Cr5Al8 (R3m): theory against experiment

Density: calculated: DFT (r2SCAN) 4.08 g/cm³ | measured: 4.22 g/cm³ (γ, quenched from 1215 C, measured density); 4.261 g/cm³ (X-ray)
Lattice constant a: calculated: DFT (PBEsol) 12.75 Å | measured: 12.7 Å (D8_10 (Cr5Al8 type))
Formation energy: calculated: PET-OMat-S (machine-learned potential) -0.033 eV/atom; DFT (r2SCAN) -0.053 eV/atom; MACE-MPA-0 (machine-learned potential) -0.056 eV/atom | measured: -197 kJ/mol, or -0.157 eV/atom (formation enthalpy, γ2)